Calculated properties

Y2NiPd3Ge4 [P-4m2] by r²SCAN (remark: metallic, and in good metals electrons carry most of the heat) → ratio of bulk modulus to shear modulus 4.78, vl 4.49 km s⁻¹, vt 1.82 km s⁻¹, mean acoustic wave velocity 2.06 km s⁻¹, Debye temp. 235 K, minimum lattice thermal conductivity κ_min 0.66 W/m-K
rhombohedral SrCa2LaIn4 [R-3m] by r²SCAN (remark: metallic, and in good metals electrons carry most of the heat) → ratio of bulk modulus to shear modulus 1.91, vl 3.57 km s⁻¹, vt 1.98 km s⁻¹, mean acoustic wave velocity 2.21 km s⁻¹, Debye temp. 211 K, minimum lattice thermal conductivity κ_min 0.43 W/m-K